Task: estimate the the study of a defect (r²SCAN, against HSE06's band edges) result for Znᵢ in tungstia (WO₃) (space group P2₁/c, #14).
Answer: defect's formation energy in mid-gap, under the growth that favours it -1.67 eV and interstitial's formation energy in mid-gap, from its element -2.97 eV

Q: What does the study of a defect (r²SCAN+rVV10, against HSE06's band edges) give for Hf on As's site in As16S17 (space group P1)?
A: The defect's formation energy in mid-gap, under the growth that favours it is 2.12 eV.

Q: What does the study of a defect (r²SCAN, against HSE06's band edges, with one trapped carrier's self-interaction removed) give for Sn_Te in Bi₂TeO₆ (space group Cmce, #64)?
A: The defect's formation energy in mid-gap, under the growth that favours it is 1.71 eV.

Task: estimate the the study of a defect (r²SCAN, against HSE06's band edges, with one trapped carrier's self-interaction removed) result for interstitial Sr in Ca2Ge7O16 (space group P-4b2).
Answer: defect's formation energy in mid-gap, under the growth that favours it -1.01 eV and interstitial's formation energy in mid-gap, from its element -5.53 eV